Within Stillinger-Weber (force field), Cd<sub>3</sub>Zn<sub>2</sub>SeTe<sub>4</sub> (I-4m2, no. 119) is found to have an incompressibility of 51 GPa.
Within DFT-PBEsol, Rb<sub>3</sub>K<sub>3</sub>Te<sub>2</sub>F<sub>2</sub> (Fmmm, no. 69) is found to have an incompressibility of 21 GPa.
Within PET-OMAD-S (machine-learned potential), chalcopyrite BeGeP<sub>2</sub> is found to have an incompressibility of 86 GPa.
Within DFT (LDA), sodium strontium iridium hydride (NaSrIrH<sub>6</sub>) (F-43m, no. 216) is found to have an incompressibility of 47 GPa.
platinum zinc gallium germanide (Pt<sub>4</sub>ZnGa<sub>3</sub>Ge<sub>4</sub>) (P-43m, no. 215) was studied in MACE-MPA-0 (machine-learned potential), where its incompressibility equals 98 GPa.
In<sub>4</sub>Bi<sub>2</sub>SbSe (I-42m, no. 121) was studied in DFT-PBEsol, where its incompressibility equals 37 GPa.
BaCa3S4 (P4/mmm) was studied in DFT (LDA), where its incompressibility equals 61 GPa.
the Sc-Zr-Ru compound ScZrRu<sub>2</sub> (Fm-3m, no. 225) was studied in DFT-r2SCAN, where its incompressibility equals 177 GPa.
actinium indium selenide (AcInSe<sub>2</sub>) (R-3m, no. 166) was studied in DFT-PBEsol, where its incompressibility equals 37 GPa.
Within MACE-MPA-0 (machine-learned potential), MgZnZr6O2 (Fm-3m) is found to have an incompressibility of 121 GPa.
Within DFT-PBEsol, hafnium molybdenum titanium nitride (HfMoTi<sub>2</sub>N<sub>4</sub>) (Pmmm, no. 47) is found to have an incompressibility of 300 GPa.
Al<sub>2</sub>CO (aluminium monoxycarbide) (R-3m, no. 166) was studied in DFT-PBEsol, where its incompressibility equals 195 GPa.
the Ta-Pt compound TaPt<sub>2</sub> (I4/mmm, no. 139) was studied in DFT-PBEsol, where its incompressibility equals 277 GPa.
Pt2ZnB (Imma) was studied in PET-MAD-S 1.6 (machine-learned potential), where its incompressibility equals 89 GPa.
potassium gallium fluoride (K<sub>2</sub>GaF<sub>5</sub>) (P4/mmm, no. 123) was studied in SG4, where its incompressibility equals 24 GPa.
Within SevenNet-0 (machine-learned potential), the Sc-Ga compound Sc<sub>3</sub>Ga (Pm-3m, no. 221) is found to have an incompressibility of 70 GPa.
the Ir-Pd-In compound IrPd<sub>3</sub>In<sub>4</sub> (P4/mmm, no. 123) was studied in DFT-PBEsol, where its incompressibility equals 152 GPa.
the Pt-Cd-Ag compound Pt<sub>6</sub>CdAg<sub>3</sub> (Pm, no. 6) was studied in DFT-r2SCAN, where its incompressibility equals 194 GPa.
Within DFT (LDA), Ga<sub>2</sub>TeS (P6<sub>3</sub>mc, no. 186) is found to have an incompressibility of 32 GPa.
Within PBE0, magnesium cadmium mercury telluride (MgCd<sub>2</sub>HgTe<sub>4</sub>) (Pm, no. 6) is found to have an incompressibility of 40 GPa.
AlIn3S2Se4 (P1) was studied in DFT-PBEsol, where its incompressibility equals 24 GPa.
Within DFT-PBEsol, the Ba-Au compound Ba<sub>4</sub>Au (Pm-3m, no. 221) is found to have an incompressibility of 16 GPa.
Li3F2Cl (P-3m1) was studied in WC, where its incompressibility equals 48 GPa.
Sr<sub>2</sub>Mg<sub>2</sub>CdAgSn<sub>4</sub> (C222, no. 21) was studied in DFT-PBEsol, where its incompressibility equals 47 GPa.
TiPt5 (Cmmm) was studied in EAM (force field), where its incompressibility equals 240 GPa.
the Ti-Ta-Mo compound TiTa<sub>4</sub>Mo (C2/m, no. 12) was studied in DFT-HSE06, where its incompressibility equals 194 GPa.
indium aluminum phosphide (In<sub>4</sub>AlP<sub>5</sub>) (I-4m2, no. 119) was studied in MACE-MPA-0+D3(BJ) (machine-learned potential), where its incompressibility equals 79 GPa.
Within PET-OMAD-S (machine-learned potential), the Pd-Cd-In compound Pd<sub>10</sub>CdIn (C2/m, no. 12) is found to have an incompressibility of 174 GPa.
Within DFT-PBEsol, strontium barium oxide (Sr<sub>4</sub>BaO<sub>5</sub>) (I4/mmm, no. 139) is found to have an incompressibility of 88 GPa.
Within DFT-HSE06, zirconium palladium silicide (ZrPd<sub>3</sub>Si<sub>2</sub>) (P6/mmm, no. 191) is found to have an incompressibility of 171 GPa.
the Rh-Ga-Sn compound Rh<sub>2</sub>Ga<sub>2</sub>Sn (P-3m1, no. 164) was studied in vdW-DF, where its incompressibility equals 97 GPa.
KYSSe (R3m) was studied in PET-OMAD-S+D3(BJ) (machine-learned potential), where its incompressibility equals 47 GPa.